Compound & Space group & Case & Theory & Remark & Result \\
\hline
near-interface Ga vacancy in a pseudomorphic In0.5Ga0.5As/InP(001) heterostructure & - & 5.2 Å deep in In0.5Ga0.5As, measured from interface 1, 4-fold coordinated by As & r²SCAN & one site in one model; a metastable level in HSE06; the defect moves or rebonds away from this site; a broken-symmetry spin state; the same calculation in HSE06 missed its lab check & 0/-1 trap level above the In0.5Ga0.5As valence band edge 0.16 eV \\
α-cristobalite SiO2(101) slab bearing 4.9 single silanols (≡Si-OH) per square nanometer of surface & - & band of the Si-O stretch of OH bonded to Hf and Si (mixed with the bend of OH bonded to Si; motion of the slab's own bonds; 2 modes per cell) at the reacting site after the step O-HfCl3* + H2 → O-HfHCl2* + HCl (earlier: HfCl4 binds at O-H and loses Cl as HCl), 1.6 nm² surface cell & HSE06-D3(BJ) & not checked against measurements; the product may have lower forms; less sure, as it couples to atoms that were held & integrated IR absorption intensity per cell, polarised along the surface normal 16 km/mol \\
HfO2(-111) (monoclinic, hydroxylated, 2.3 terminal OH + 2.3 bridging OH + 2.3 H2O per nm²) & - & C atom (in C9H21O3Ti; bonded to H, O and 2 C; one of 3 alike) of the adsorbed product of the step O-H* + Ti(OiPr)4 → O-Ti(OiPr)3* + iPrOH, at a coverage of 0.76/nm² & HSE06 ΔSCF on r2SCAN+rVV10 geometries & not checked against measurements; the product may have lower forms & core-level C 1s binding-energy shift (relative to C bonded to H, O and 2 C in gaseous Ti(OiPr)4) -0.72 eV \\
F on O's site in amorphous In2O3 & - & charge +1, as a fluoride ion, with F bonded to In at 2.15 Å, In at 2.32 Å, In at 2.35 Å & r²SCAN & a learned potential made the glass & wavenumber of the highest harmonic normal mode of the defect in a frozen host 345 1/cm; net Bader charge of that fluorine atom -0.79 e \\
Mo3Si & Pm-3n & interstitial Ni & PBEsol on r2SCAN geometries & not checked against measurements & E_sol(Ni) vs. bulk Ni 4.65 eV \\
V_O–F pair near the monoclinic HfO2(001)/amorphous SiO2 heterointerface & - & within non-crystalline SiO2, 0.6 Å from interface no. 1 & r²SCAN & one site in one model; not checked against measurements & energy gain on capture of a free F atom (positive if bound) without change of the charge state +1 6.95 eV; energy gain on capture of a free F atom (positive if bound) without change of the charge state 0 5.07 eV; binding energy (positive if bound) relative to a free F atom (Fermi level at the VBM of monoclinic HfO2) 2.89 eV; binding energy (positive if bound) relative to a free F atom (Fermi level at mid-gap of monoclinic HfO2) 5.18 eV \\
Si & - & Au–Sn defect pair (Au(Si)–Sn(Si)), q = 0, S = 1/2, approximate Cs symmetry & PBEsol on HSE06 geometries & - & total spin population on the Au atoms 0.14 electrons; total spin population on the Si atoms 0.84 electrons; total spin population on the Sn atoms 0.01 electrons \\
Nb_4 cluster on the clean AlN(10-10) surface & - & lowest-lying isomer found, unreacted with the support & GGA-PBEsol & the same calculation in r2SCAN+rVV10 missed its lab check; the flat form isn't level & per-atom dissociation energy of the supported cluster into isolated adatoms 1.51 eV; adatom detachment energy (one atom, final state an isolated adatom) 1.90 eV; formation energy per metal atom (reference: bulk metal) 1.81 eV; E_frag (2 + 2 atoms, fragments adsorbed) 3.19 eV \\
the reaction AlH2* → AlH* + H* on Al/Cu-terminated η2-CuAl(001) (axes b < c < a) & - & - & RPBE//rev-vdW-DF2 & this method puts whole depositions too far uphill & surface reaction energy ΔE, each adsorbate in its own cell 0.02 eV \\
an extra Co atom in amorphous Na2Si2O5 & - & charge 0, mean over cells' lowest sites & r²SCAN & a learned potential made the glass & Co Bader charge 0.34 e; spin moment of the whole cell (N↑ − N↓) 1 μB \\
amorphous indium gallium oxide with an atomic In:Ga ratio of 1:2 & - & O atom (bonded to 3 Ga; 3.58 Å from the defect) at interstitial H (charge +1; as a hydroxyl; nearest metals Ga at 2.3 Å, Ga at 2.7 Å, In at 2.7 Å, Ga at 2.8 Å and Ga at 2.9 Å) & HSE06 on r2SCAN geometries & such values missed their lab check; a learned potential made the glass; includes a lasting rearrangement of the glass & ¹⁷O QCC (C_Q) -5.16 MHz \\
Pt(111), with a quarter layer of O in fcc hollows (2×2) & - & Ru atom (in C8H10O2Ru; bonded to 6 C, and to O of the surface) of the adsorbed product of the step Ru(dmbd)(CO)3 → Ru(dmbd)(CO)2* + CO* (dmbd = 2,3-dimethylbutadiene), coverage 0.94 per nm² & r2SCAN+rVV10 & the program warned about the relaxation's electronic state; the product may have lower forms & d_min(Ru–C) 2.02 Å; longest Ru-C bond distance 2.25 Å; adsorbate–substrate bond distance d(Ru–O) 2.10 Å; vertical offset Δz from the highest non-H atom of the pre-adsorption surface 1.2 Å \\
CO adsorbed on fluorinated monoclinic ZrO2(001), with 7.5 bridging F per nm² & - & coverage 0.93 per nm², intact & r2SCAN+rVV10 & not checked against measurements & E_ads (negative for stable adsorption) -0.57 eV \\
InAs & F-43m, no. 216 & under equibiaxial tensile strain in the (111) plane, relaxed along the normal & r²SCAN & - & through-thickness strain at 12% equibiaxial strain -5.8 %; through-thickness strain at 14% equibiaxial strain -6.5 %; through-thickness strain at 16% equibiaxial strain -7.3 %; through-thickness strain at 18% equibiaxial strain -8.1 %; through-thickness strain at 20% equibiaxial strain -8.6 %; through-thickness strain at 22% equibiaxial strain -9.2 % \\
interstitial H near the interface of amorphous SiO2 on monolayer MoS2 & - & 0.4 Å into the monolayer MoS2 from interface 1, bonded to 1 O at charge +1, bonded to 1 S at charge -1 & HSE06+D3(BJ) & one site in one model; its depth differs with its charge & net spin magnetic moment in charge state +1 0.00 μB; d_min of the H atom (bond to O, q = +1) 0.988 Å; partial charge of the hydrogen atom from intrinsic atomic orbitals, charge state +1 0.41 e \\
unmodified gold (111) & - & ordered monolayer of the alcohol C4H10O (R-OH → RO* + ½ H2, R = butyl), coverage 4.58 molecules nm⁻², 1 per surface cell & optB88-vdW on rev-vdW-DF2 geometries & this kind of calculation missed its lab check; such changes were mostly too negative; noisy by about 0.05 eV; without the herringbone reconstruction & work function change upon coating -0.87 eV \\
bcc Mo Σ5 (310)[001] symmetrical tilt grain boundary with Sb impurity & - & one solute per 0.78 nm² of boundary area & GGA-PBEsol & the same calculation in r2SCAN missed its lab check & E_seg,min (from a bulk Mo substitutional site, negative if bound) -0.82 eV \\
rutile SnO2 & - & In–In defect pair (In(Sn)–In(Sn)), charge 0, spin 1, about Cs symmetry, nucleus: In with 6 O at 2.07 to 2.23 Å, part of the defect, 2.23 Å from the atom with the most spin & r2SCAN on HSE06 geometries & - & CQ(¹¹⁵In) -108 MHz; ∫(ρ↑ − ρ↓) dV over the atom's Voronoi cell -0.006 electrons \\
perovskite SrZrO3 with 2 Na for Sr and 1 O vacancy in 8 formula units & - & lowest arrangement found, stress-free, space group Pm, pseudocubic axes a ≤ b ≤ c & GGA-PBEsol & not checked against measurements; includes local shifts around the defects & mean Zr polar displacement ⟨ua⟩ 0.026 Å; mean Zr polar displacement along the b axis 0.014 Å; mean Zr polar displacement along the c axis 0.000 Å \\
amorphous InGaZnO_x (In/Ga/Zn molar ratio 5/1/6) & - & O atom (neighbours Zn at 1.91 Å (which has 4 O), Zn at 1.93 Å (4 O), In at 2.11 Å (4 O); 2.7 Å from the defect) at interstitial H (charge -1; as H on metal; nearest metals Zn at 1.7 Å, In at 1.9 Å, Zn at 2.2 Å, Zn at 3.3 Å and In at 3.5 Å) & HSE06 ΔSCF on r2SCAN geometries & not checked against measurements; a learned potential made the glass; usually not the lowest form at this charge; without the cell's charged background, about 0.2 eV higher per unit of positive charge & O 1s BE shift vs. mean O BE of the defect-free film -0.40 eV \\
bare TiN(100) & - & one impact of a neutral 50 eV Ar atom, incident along the normal, on a line that passes 0.63 Å from N at the top and 1.49 Å from Ti 0.2 Å below the top, slab at 0 K & r2SCAN molecular dynamics & one trajectory, not a mean & max. Ar depth relative to the highest host atom (positive below, negative above) 1.00 Å; distance of closest approach between the projectile and any N atom 1.42 Å; distance of closest approach between the projectile and any Ti atom 1.64 Å; max. recoil KE of any Ti slab atom 8.34 eV; max. recoil KE of any N slab atom 8.45 eV \\
zinc-blende GaAs & F-43m & interstitial Li, charge +1 & PBEsol (partly with r2SCAN force constants) + T-matrix & not checked against measurements; the defect's scattering is probably a little low; a charged defect's resonance can depend on the cell's size & first (lowest) phonon-scattering resonance frequency, from phase shifts, whether sharp or broad 3.2 THz \\
homogeneous gas-phase protolytic reaction between Rh(CH3O)2Cl and CH3OH producing Rh(CH3O)3 and HCl & - & - & ωB97X-D3(BJ) & - & change in entropy from reactants to products at 298 K and 1 bar -33.5 J/(mol K); ZPE contribution to the enthalpy of reaction -11.2 kJ mol⁻¹ \\
clean (101) facet of anatase-phase TiO2 & - & ordered monolayer of the phosphonic acid C7H9O3P (R-PO(OH)2 → RPO3H* + H*, R = benzyl, H* on a surface anion), coverage 3.45 molecules nm⁻², 2 per surface cell & optB88-vdW on rev-vdW-DF2 geometries & not checked against measurements & ΔE_rxn per molecule (vs uncoated surface + gas, negative if favourable) -2.76 eV \\
unpassivated (0001) face of hexagonal La2O3 & - & ordered monolayer of the phosphonic acid C10H6F17O3P (R-PO(OH)2 → RPO3H* + H*, R = 1H,1H,2H,2H-perfluorodecyl, H* on a surface anion), coverage 3.74 molecules nm⁻², 2 per surface cell & rev-vdW-DF2 & not checked against measurements; protons moved, so the layer isn't quite the equation's product; includes a rearrangement of the surface & ΔE_rxn per molecule (vs uncoated surface + gas, negative if favourable) -4.06 eV; areal reaction energy ΔE/A (uncoated surface and gas as reference, ΔE < 0 favorable) -15.2 eV/nm² \\
N-on-O substitution near the SiO2/polar Al0.25Ga0.75N interfaces & - & interface 2: N-polar Al0.25Ga0.75N (000-1) vs. amorphous SiO2, site 2.1 Å inside the SiO2, bonded to 1 Ga + 1 Si & r²SCAN & one site in one model; shallow levels aren't counted & preferred charge state in the p-type limit (Fermi level at the Al0.25Ga0.75N VBM) 2 e; stable charge state at the CBM of Al0.25Ga0.75N -1 e \\
ZnO & - & Cr incorporated on the Zn sublattice (Cr(Zn)), charge +1, spin 3/2, about Cs symmetry, nucleus: O with 1 Cr at 1.89 Å and 3 Zn at 2.04 Å, 1.89 Å from the atom with the most spin & HSE & - & ¹⁷O A-tensor eigenvalue of smallest magnitude 0.07 MHz; ¹⁷O HFC principal value Aii (second largest in magnitude) -1.63 MHz; largest-magnitude principal value of the ¹⁷O hyperfine tensor 8.21 MHz; core contribution to the ¹⁷O Fermi contact term 0.43 MHz \\
substitutional Mn on the Sc sublattice at the Al3Sc(111)/bilayer graphene coincidence interface & - & lowest-energy site, 1 solute per 0.87 nm² of interface area, 3:16 surface unit-cell matching, 30° relative rotation, graphene strains 1.8% and 1.8% & r2SCAN+rVV10 & an idealized interface, with no sites tried inside the graphene & nearest Al neighbour distance from the Mn solute 2.65 Å; Q_Bader(Mn solute) -0.12 e; on-site moment of the Mn solute by Hirshfeld population analysis 3.48 μB; V_Voronoi of the Mn solute 19.5 Å3 \\
first transition state in the aqueous cleavage of the Si-N bond of Si(OSiH3)(NH2)2-NHSiH3 (a cluster model of silicon oxynitride) by OH⁻ with N(CH3)4⁺ & - & 3 further explicit waters, etchant at 1 mol/L, its parts already together, associative path; at this point: Si-O forms & B3LYP-D4/C-PCM & - & r(Si–N_leaving) 1.723 Å; absolute value of the imaginary frequency 101 1/cm; Si-O distance (forming bond) 2.737 Å; angle between the forming bond and the leaving-group bond 75 degrees \\
Ti2 cluster on Rh(111) & - & most favorable lying-down configuration & GGA-PBEsol & - & min. d(Ti–Ti), intracluster 3.27 Å; min. distance to a surface rhodium atom 2.21 Å; Q_Bader of the cluster 2.15 e; Σm_Hirshfeld over the cluster atoms (spin only) 0.0 μB; cluster/support interaction energy with the isolated cluster kept at its adsorbed geometry (positive for attraction) 12.28 eV \\
Co & P63/mmc & free-standing 1.19 nm thick (0001) film, 6 atomic layers, with 9.6 N atoms/nm² adsorbed in an ordered layer on the top face & RPBE on rescaled PBEsol geometries & not checked against measurements & E_ads per N atom (vs. ½ N2, negative = exothermic, ZPE excluded) 0.35 eV \\
TiC & Fm-3m, no. 225 & Bi incorporated on the Ti sublattice (Bi(Ti)), Δμi ≤ 0 and vacancy E_f ≥ 0 as the only bounds on the rich limits, no limits from other compounds & PBEsol on r2SCAN geometries & not checked against measurements & heat of solution of bulk bismuth at the Ti-rich limit 8.36 eV; heat of solution of bulk bismuth at the C-rich limit 7.69 eV \\